{"compound": "yttrium scandium oxide Y₃ScO₆", "space_group": "Cmc2₁", "system": "holes", "method": "r2SCAN + spin-orbit coupling", "S (900 K, doping 1e+18 cm⁻³) [μV/K]": 796, "S (900 K, doping 1e+19 cm⁻³) [μV/K]": 597, "S (900 K, doping 1e+20 cm⁻³) [μV/K]": 400, "S (900 K, doping 1e+21 cm⁻³) [μV/K]": 208}
{"compound": "Cs₂CeCl₆ (dicesium cerium hexachloride)", "space_group": "P3̄m1", "system": "holes", "method": "r2SCAN + spin-orbit coupling", "S (900 K, doping 1e+18 cm⁻³) [μV/K]": 855, "S (900 K, doping 1e+19 cm⁻³) [μV/K]": 657, "S (900 K, doping 1e+20 cm⁻³) [μV/K]": 459, "S (900 K, doping 1e+21 cm⁻³) [μV/K]": 262}
{"compound": "PbGaO(BO₃)", "space_group": "Pnma", "system": "holes", "method": "r2SCAN + spin-orbit coupling", "S (900 K, doping 1e+18 cm⁻³) [μV/K]": 740, "S (900 K, doping 1e+19 cm⁻³) [μV/K]": 542, "S (900 K, doping 1e+20 cm⁻³) [μV/K]": 344, "S (900 K, doping 1e+21 cm⁻³) [μV/K]": 150}
{"compound": "CsCdAuS2", "space_group": "Cmme", "system": "electrons", "method": "HSE06 + spin-orbit coupling", "S (900 K, doping 1e+18 cm⁻³) [μV/K]": -611, "S (900 K, doping 1e+19 cm⁻³) [μV/K]": -414, "S (900 K, doping 1e+20 cm⁻³) [μV/K]": -224, "S (900 K, doping 1e+21 cm⁻³) [μV/K]": -73}
{"compound": "Cu2GaBSe4", "space_group": "I-4", "system": "holes", "method": "r2SCAN + spin-orbit coupling", "S (900 K, doping 1e+18 cm⁻³) [μV/K]": 734, "S (900 K, doping 1e+19 cm⁻³) [μV/K]": 539, "S (900 K, doping 1e+20 cm⁻³) [μV/K]": 345, "S (900 K, doping 1e+21 cm⁻³) [μV/K]": 170}
{"compound": "lithium cerium oxide Li₈CeO₆", "space_group": "R3̄", "system": "holes", "method": "r2SCAN + spin-orbit coupling", "S (900 K, doping 1e+18 cm⁻³) [μV/K]": 843, "S (900 K, doping 1e+19 cm⁻³) [μV/K]": 645, "S (900 K, doping 1e+20 cm⁻³) [μV/K]": 446, "S (900 K, doping 1e+21 cm⁻³) [μV/K]": 248}
{"compound": "cesium palladium arsenide Cs₂PdAs₂", "space_group": "Cmcm", "system": "electron transport", "method": "r2SCAN + spin-orbit coupling", "remark": "The undoped crystal's own electrons and holes change the coefficient by 10 μV/K or more up to 10¹⁹ per cm³ at 900 K, and the second set's often at heavier doping and lower temperature too. Those values hang on the gap, and on giving electrons and holes the same relaxation time. r2SCAN usually makes a gap too narrow. HSE06 gives these bands a gap of 1.40 eV", "S (900 K, doping 1e+18 cm⁻³) [μV/K]": -400, "S (900 K, doping 1e+19 cm⁻³) [μV/K]": -519, "S (900 K, doping 1e+20 cm⁻³) [μV/K]": -332, "S (900 K, doping 1e+21 cm⁻³) [μV/K]": -141}
{"compound": "YPSe2S2", "space_group": "P-1", "system": "electrons", "method": "HSE06 + spin-orbit coupling", "S (900 K, doping 1e+18 cm⁻³) [μV/K]": -686, "S (900 K, doping 1e+19 cm⁻³) [μV/K]": -488, "S (900 K, doping 1e+20 cm⁻³) [μV/K]": -292, "S (900 K, doping 1e+21 cm⁻³) [μV/K]": -115}
{"compound": "Hg3TeSe2", "space_group": "Cc", "system": "electrons", "method": "r2SCAN + spin-orbit coupling", "remark": "The undoped crystal's own electrons and holes change the coefficient by 10 μV/K or more up to 10¹⁸ per cm³ at 300 K, up to 10¹⁹ at 600 K and up to 10¹⁹ at 900 K, and the second set's often at heavier doping and lower temperature too. Those values hang on the gap, and on giving electrons and holes the same relaxation time. r2SCAN can close a real gap. HSE06 gives these bands a gap of 0.01 eV", "S (900 K, doping 1e+18 cm⁻³) [μV/K]": -47, "S (900 K, doping 1e+19 cm⁻³) [μV/K]": -67, "S (900 K, doping 1e+20 cm⁻³) [μV/K]": -73}
{"compound": "Bi3InS6", "space_group": "R3m", "system": "electrons", "method": "r2SCAN + spin-orbit coupling", "remark": "The undoped crystal's own electrons and holes change the coefficient by 10 μV/K or more up to 10¹⁸ per cm³ at 900 K, and the second set's often at heavier doping and lower temperature too. Those values hang on the gap, and on giving electrons and holes the same relaxation time. r2SCAN usually makes a gap too narrow. HSE06 gives these bands a gap of 0.81 eV", "S (900 K, doping 1e+18 cm⁻³) [μV/K]": -292, "S (900 K, doping 1e+19 cm⁻³) [μV/K]": -288, "S (900 K, doping 1e+20 cm⁻³) [μV/K]": -122}
{"compound": "zinc vanadium oxide Zn₄V₂O₉", "space_group": "P2₁", "system": "holes", "method": "HSE06 hybrid DFT", "S (900 K, doping 1e+18 cm⁻³) [μV/K]": 760, "S (900 K, doping 1e+19 cm⁻³) [μV/K]": 562, "S (900 K, doping 1e+20 cm⁻³) [μV/K]": 363, "S (900 K, doping 1e+21 cm⁻³) [μV/K]": 160}
{"compound": "K₂UO₄ (potassium monouranate)", "space_group": "I4/mmm", "system": "holes", "method": "r2SCAN + spin-orbit coupling", "S (900 K, doping 1e+18 cm⁻³) [μV/K]": 776, "S (900 K, doping 1e+19 cm⁻³) [μV/K]": 578, "S (900 K, doping 1e+20 cm⁻³) [μV/K]": 381, "S (900 K, doping 1e+21 cm⁻³) [μV/K]": 191}